First-principles data

When gaseous PH2(SMe) (name: (methanethiolato)phosphine) is calculated with ωB97M-V//ωB97X-D3(BJ) (remark: not checked against measurements; the ion is at best metastable), the adiabatic electron affinity is -0.23 eV and the anion vertical detachment energy is 1.20 eV.
When the reaction CH3CH2CH2* → CH3CH2CH* + H* on N-terminated ε-TaN(10-11) is calculated with harmonic transition-state theory on r2SCAN+rVV10//rev-vdW-DF2 (remark: the same calculation in rev-vdW-DF2 missed its lab check on barriers), the log10 of the forward rate constant in s⁻¹ (200 °C) is 5.2, the log10 of the forward rate constant in s⁻¹ (300 °C) is 6.6, the log10 of the forward rate constant in s⁻¹ (400 °C) is 7.6 and the log10 of the backward rate constant in s⁻¹ (300 °C, per site at unit coverages) is 0.6.
We ran r2SCAN+rVV10 on Ce:ZrO2, tetragonal P42/nmc, 6.25% cation-site substitution, dopants ordered into adjacent cation planes in turn perpendicular to the polar-phase c axis (stress-free, Zr30Ce2O64 cell) and found that its mean Bader charge of Ce is 2.42 e, its mean Bader charge of Zr is 2.70 e and its mean Bader charge of O is -1.34 e.
When gaseous Si(NMe2)(OMe)2 (name: (dimethylamido)dimethoxosilicon) is calculated with ωB97M-V//ωB97X-D3(BJ), the Si 3p share of the orbital emptied by vertical ionization is 34 %, the Si 3s share of the orbital emptied by vertical ionization is 22 %, the N 2p share of the orbital emptied by vertical ionization is 18 %, the O 2p share of the orbital emptied by vertical ionization is 10 %, the C 2p share of the orbital emptied by vertical ionization is 5 % and the share of the orbital emptied by vertical ionization that lies outside the free atoms' occupied shells is 5 %.
We ran r2SCAN+rVV10 on a superlattice of alternating (001) layers of perovskite SrTiO3 and CaHfO3 (1 and 1 cation planes in turn, stress-free, space group Pc, pseudocubic axes a ≤ b) (remark: this method missed its lab check; the cell is polar, so this may be a frozen ferroelectric's response; omits the quantum motion that keeps real SrTiO3 non-polar) and found that its soft-mode frequency along a is 102 cm-1, its soft-mode frequency along b is 102 cm-1, its soft-mode frequency along c is 73 cm-1, its soft-mode share of the ionic permittivity along a is 0.10, its soft-mode share of the ionic permittivity along b is 0.10 and its soft-mode share of the ionic permittivity along c is 0.29.
We ran DFT (r2SCAN) on a native O interstitial neighboring C substituting for Si (O_i–C_Si) in α-quartz silicon(IV) oxide (P3221) (charge 0, C1 symmetry, local vibrational mode: the 2nd highest of 5, in a phonon gap) and found that its share of the mode's kinetic energy (on the defect's C) is 0.40, its share of the mode's kinetic energy (on an O 1.38 Å from the defect's C, the higher in share of 2 such) is 0.15, its share of the mode's kinetic energy (on a nearby O) is 0.13, its share of the mode's kinetic energy (on an O 1.38 Å from the defect's C, the lower in share of 2 such) is 0.04, its share of the mode's kinetic energy (on a nearby Si) is 0.02 and its angle of the motion from the c axis (for the defect's C) is 26 degrees.
When the gas-phase ion-pair formation e⁻ + SiMeF2 → SiMeF⁺ + F⁻ + e⁻ is calculated with r2SCAN-D4//ωB97X-D3(BJ) (remark: not checked against measurements), the thermochemical threshold energy at 0 K is 10.71 eV.
When a free-standing (10-11) film of 8 cation layers cut from hexagonal (P-3m1) La2O3 (indexed on a 3.9 × 3.9 × 6.1 Å cell, bare) is calculated with r2SCAN+rVV10 (remark: this method missed its lab check), the change from the bulk in the spacing between cation layers 1 and 2 (counted from the surface, mean of both faces) is 1.1 %, the change from the bulk in the spacing between cation layers 2 and 3 (counted from the surface, mean of both faces) is -1.3 %, the change from the bulk in the spacing between cation layers 3 and 4 (counted from the surface, mean of both faces) is -0.8 % and the change from the bulk in the spacing between cation layers 4 and 5 (counted from the surface, mean of both faces) is 0.6 %.
We ran hybrid DFT (HSE06) on the Σ13 (111) twist grain boundary in diamond-cubic Si (remark: not checked against measurements) and found that its grain boundary energy is 0.607 J/m².
We ran DFT (r2SCAN) on an ordered alloy with phosphorus at a site fraction x = 1/8 on the arsenic sublattice of gallium monoarsenide (F-43m) (neutral Ga8As7P cell of symmetry F-43m, in tension along [111], other stresses relaxed) and found that its volume change (at 1% tensile strain) is 0.7 %, its volume change (at 2.5% tensile strain) is 1.7 %, its volume change (at 5% tensile strain) is 3.4 %, its volume change (at 7.5% tensile strain) is 5.3 %, its volume change (at 10% tensile strain) is 7.4 % and its volume change (at 12.5% tensile strain) is 9.6 %.
When the Ti-Cl pair (Ti on Cu's site and Cl on Cu's site) in Cu (Fm-3m) (108-site supercell, 4.00 Å apart, on lattice sites 3.57 Å apart, sharing no host neighbours) is calculated with DFT (r2SCAN) (remark: this method missed its lab check on indium's pairs in Cu and Ag), the binding energy (positive if they attract) is -0.160 eV.
When an O atom (bonded to 2 In and 2 Zn; 2.90 Å from the defect) at interstitial H (charge -1; as H on metal; nearest metals Zn at 1.6 Å, Zn at 1.7 Å, Zn at 2.9 Å, Ga at 3.2 Å and In at 3.5 Å) in non-crystalline In–Ga–Zn oxide with [In]:[Ga]:[Zn] = 1:1:4 is calculated with LAK on r2SCAN geometries (remark: such values missed their lab check; a learned potential made the glass; usually not the lowest form at this charge; includes a lasting rearrangement of the glass), the quadrupole coupling C_Q of ¹⁷O is -2.85 MHz.
We ran r2SCAN ΔSCF on HSE06 geometries on an Al atom (bonded to 6 O at 1.86 to 1.98 Å; 1.7 Å into the amorphous Al2O3 from the interface at the Ga face (0001) of Al0.25Ga0.75N) in a stack of Al2O3 on (0001)-oriented Al0.25Ga0.75N (remark: atoms' shifts narrowly missed their lab check; one small model of the interface; the glass has partly ordered; the frozen core made Al's shifts 12% off in test molecules; includes this model's interface dipole) and found that its core-level Al 2p binding-energy shift (relative to the mean line inside the Al0.25Ga0.75N) is 0.82 eV.
We ran PBEsol on HSE06 geometries on the model's only O atom bonded to two Si and one Hf in the amorphous SiO2 on the channel's lower face in a stack of (001) silicon with Hf0.5Zr0.5O2 over an interlayer of SiO2 (remark: atoms' shifts narrowly missed their lab check; one small model of the interface; includes this model's interface dipole) and found that its initial-state O 1s binding-energy shift (relative to the mean line inside the amorphous SiO2 on the channel's upper face) is 0.72 eV.
When BaCl(H2O)7⁺ (aq) (distorted dodecahedral, singlet) is calculated with B3LYP-D4/C-PCM with no outer waters, the highest harmonic wavenumber is 3847 cm-1.
When a single Ru adatom on one layer of pseudomorphic Pd on Ru(0001) is calculated with DFT (PBEsol) (remark: not checked against measurements; the added element's arrangement is assumed), the hopping diffusion barrier in the easiest direction is 0.143 eV.
When the reaction Ta(OH)(g) + e⁻ → Ta⁻(g) + OH(g) is calculated with B2GP-PLYP-D3(BJ)//ωB97X-D3(BJ) (remark: not checked against measurements; spin-contaminated; an atom's spin-orbit lowering may be too small), the thermochemical threshold energy at 0 K is 4.90 eV.
We ran TASK on O-vacancy defect near the interface of an amorphous SiO2 film on amorphous InGaZnO4 (3.0 Å into the amorphous SiO2 from interface 2, at a site bonded to 2 Si) (remark: one site in one model; not converged with the cell's size; the same calculation in HSE06 missed its lab check) and found that its effective correlation energy U (charge +1) is -3.12 eV.
When interstitial Cl diffusion in tetragonal Ru2Al3 (I4/mmm) is calculated with r2SCAN+rVV10 on rescaled r2SCAN geometries (remark: not checked against measurements; reaching this path from the most stable site may cost more), the migration barrier for diffusion in three dimensions (without zero-point energy) is 2.95 eV and the migration barrier for diffusion in three dimensions (with zero-point energy from r2SCAN) is 2.94 eV.
We ran LAK ΔSCF on r2SCAN geometries on an O atom (of a hydroxyl; neighbours Ga at 1.94 Å (which has 4 O), Zn at 2.25 Å (4 O), In at 2.27 Å (5 O); H at 0.974 Å; 0.97 Å from the defect) at interstitial H (charge -1; as a hydroxyl; nearest metals Ga at 2.5 Å, In at 2.8 Å, Zn at 2.8 Å, Zn at 3.2 Å and Ga at 3.3 Å) in amorphous In-Ga-Zn oxide (In:Ga:Zn = 3:1:2) (remark: a learned potential made the glass; it may ionize in a larger cell; metals trap two of the electrons, and in HSE06 such forms are almost never as stable as charge +1; without the cell's charged background, about 0.2 eV higher per unit of positive charge) and found that its core-level O 1s binding-energy shift (relative to its element's mean in the defect-free film) is 2.48 eV.
When a Zn atom (bonded to 4 O; 3.81 Å from the defect) at an O vacancy holding two H (charge +2; as one H on metal and a hydroxyl; the missing O was bonded to 3 In and 1 Zn; nearest metals Zn at 1.9 Å, In at 2.0 Å, In at 2.3 Å, In at 2.9 Å and Zn at 3.7 Å) in non-crystalline In–Ga–Zn oxide with [In]:[Ga]:[Zn] = 1:1:2 is calculated with LAK on r2SCAN geometries (remark: such values missed their lab check; a learned potential made the glass), the quadrupole coupling C_Q of ⁶⁷Zn is -29.6 MHz.
When the gas-phase dissociative electron attachment e⁻ + ZnEt(OSiH3) → Zn(OSiH3) + C2H5⁻ is calculated with CCSD(T)//ωB97X-D3(BJ) (remark: not checked against measurements), the thermochemical threshold energy at 0 K is 3.36 eV.
When the gas-phase reaction Hf(CH3O)3Cp + HOSiH2OSiH2OH → Hf(OSiH2OSiH2OH)(CH3O)3 + CpH (path: direct proton transfer from the second OH; second reactant: a molecular model of a pair of neighbouring silanols; surface modeled: silica) is calculated with transition-state theory with Eckart tunneling on PW6B95-D3(BJ)//ωB97X-D3(BJ) (remark: not checked against measurements), the log10 of the rate constant in cm³ molecule⁻¹ s⁻¹ (100 °C, high-pressure limit) is -17.7, the log10 of the rate constant in cm³ molecule⁻¹ s⁻¹ (200 °C, high-pressure limit) is -17.7, the log10 of the rate constant in cm³ molecule⁻¹ s⁻¹ (300 °C, high-pressure limit) is -17.6 and the log10 of the rate constant in cm³ molecule⁻¹ s⁻¹ (400 °C, high-pressure limit) is -17.6.
We ran PBE0-D3(BJ)//ωB97X-D3(BJ) on the gas-phase dissociative ionization e⁻ + PtMe2(cod) → PtMe(cod) + CH3⁺ + 2 e⁻ (cod: 1,5-cyclooctadiene) (remark: not checked against measurements) and found that its thermochemical threshold energy at 0 K is 12.98 eV.
We ran r2SCAN on rescaled PBEsol geometries on a free-standing (110) nanofilm (thickness 3.05 nm) of cubic platinum (Fm-3m) (22 atomic layers, 300 K, current along [1-10]) (remark: not checked against measurements) and found that its ballistic conductance per width is 72.1 G₀/nm, its ballistic conductance per cross-sectional area is 1.82 ×10¹⁵ S/m², its ratio to the bulk's ballistic conductance per area is 0.896 and its ratio to the bulk's conductivity (at the same constant relaxation time) is 0.767.
We ran r2SCAN on r2SCAN+rVV10 geometries on Y in place of Hf paired with a vacancy of O at the 180° domain wall on (010) in polar orthorhombic (Pca21) HfO2 (with the tetragonal pattern kept and the polar layers in register, charge +1, defect at (0, 0, 0) and (-0.25, -0.25, -0.25) of the non-polar parent's cell, 3-fold O site, one defect per 53 Å² of wall) (remark: not checked against measurements; uncorrected for its images' field, which can attract the wall; the defect changes its form as the wall passes) and found that its size of its energy difference between the two domains is 0.053 eV.
When Cu3Au-type ScPt3 is calculated with PBEsol + Boltzmann transport with electron-phonon scattering (remark: the same calculation in r2SCAN missed its lab check), the phonon-limited resistivity at 295 K is 14.3 μΩ cm and the electron mean free path at 295 K, as ρλ over the phonon-limited resistivity is 7.09 nm.
When Si randomly substituted for Sc in orthorhombic scandium monosilicide (Cmcm) (6.2 per 100 lattice sites, or 12% of the Sc sites) is calculated with LDA on PBEsol geometries (remark: many defects may have changed form on relaxing), the density of states at the Fermi level is 0.54 states/(eV atom).
We ran r2SCAN+rVV10 on rescaled rev-vdW-DF2 geometries on a layer of atomic O on the Ni/Si-terminated NiSi(111) surface (axes b < a < c, 5.2 O atoms/nm²) (remark: the same calculation in rev-vdW-DF2 missed its lab check on pure metals; the layer reconstructs the surface, and other reconstructions may be lower) and found that its mean adsorption energy per O atom (O taken from gaseous H2O minus H2, negative if exothermic) is -1.24 eV.
When Sn substituting for Nb (Sn_Nb) in trigonal lithium metaniobate (with the pure elements as reservoirs) is calculated with rev-vdW-DF2 with HSE06 band edges (remark: not checked against measurements), the formation energy with Fermi level in mid gap is 4.91 eV and the most stable charge with Fermi level in mid gap is -1 e.
When an O atom (bonded to 2 In, 1 Ga and 1 Zn at 1.89 to 2.19 Å) in InGaZnO4 in a low-density amorphous state at 4.75 g/cm³ (defect-free, quenched sample 3) is calculated with DFT (r2SCAN) (remark: such values missed their lab check; a learned potential made the glass), the quadrupole coupling C_Q of ¹⁷O is -2.96 MHz and the field-gradient asymmetry η is 0.56.
We ran r2SCAN on r2SCAN+rVV10 geometries on N in place of O at the 180° domain wall on (100) in polar orthorhombic (Pca21) HfO2 (with the tetragonal pattern kept and the polar layers in register, charge -1, defect at (0.25, 0.75, 0.25) of the non-polar parent's cell, 3-fold O site, one defect per 51 Å² of wall, wall moving with oxygen staying in its cation tetrahedron) (remark: not checked against measurements; the fixed cell favours places midway through a step; depends on the cell's width; uncorrected for its images' field, which can attract the wall) and found that its barrier for the wall to step through the defect (easier direction) is 0.242 eV, its barrier for the wall to step through the defect (harder direction) is 0.368 eV, its highest overall climb for the wall to pass the defect (easier direction) is 0.381 eV and its highest overall climb for the wall to pass the defect (harder direction) is 0.387 eV.